Computed values

r2SCAN meta-GGA predicts that a self-trapped electron in clinoenstatite (MgSiO3) (space group P21/c) has an E_ST of 0.41 eV, a level depth from the CBM (E_CBM − E) of 3.29 eV, an energy cost of the lattice distortion of 2.88 eV and a hopping energy barrier E_hop of 0.41 eV.

r2SCAN meta-GGA predicts that a hole trapped by its own lattice distortion in rutile GeO2 (space group P4_2/mnm, #136) has an E_ST of 0.02 eV, a height of the level above the top of the valence band of 0.70 eV and an energy cost of the lattice distortion of 0.68 eV.